DFT results

- Mg2SiSe4 (I-4, tetragonal): r2SCAN+rVV10 energy of formation -1.01 eV per atom
- Os3Te2Se4 (Pbca): r2SCAN+rVV10 energy of formation -0.16 eV per atom
- MgAu2O4 (I41/a): r2SCANh energy of formation -0.92 eV per atom
- Ag2MgSnTe4 (I-4, tetragonal): DFT (r2SCAN) energy of formation -0.39 eV per atom